Compound  Space group  System  Theory  Remark  Theoretical band gap [eV]
hexagonal TlCoCl$_3$ (thallium cobalt trichloride)  P6$_3$/mmc, #194  (10$\bar{1}$0)-oriented surface, film 11.7 angstroms in thickness  r2SCAN  doubtful: the gap is so narrow that the bands may be crossed or inverted  0.07
Ca4Ag2ZnGa  R-3m  (11-20) surface, 10.3 Å film  PBEsol  -  0.00
cubic YRhPdZn(110) slab  F$\bar{4}$3m, #216  film 6.8 angstroms in thickness  r2SCAN+D3(BJ)-ATM  -  0.00
monoclinic ZrSnO$_4$  C2/c, #15  -  HSE06  -  5.18
hexagonal Ca$_3$PdIn$_3$Ge$_2$(10$\bar{1}$0) slab  P$\bar{6}$2m, #189  film 18.9 angstroms in thickness  optB88-vdW  -  0.00
Zr$_3$O  -  slab cut parallel to the (11$\bar{2}$0) plane, roughly 11 Å in thickness, outermost Zr sites occupied by Hf  HSE06  -  0.00
monoclinic Mg$_2$MnCl$_6$  C2/m, #12  two-dimensional crystal, 1 layer thick  rVV10  -  1.87
monoclinic CsRbAg$_6$S$_4$  C2/m, #12  -  HSE06  -  3.04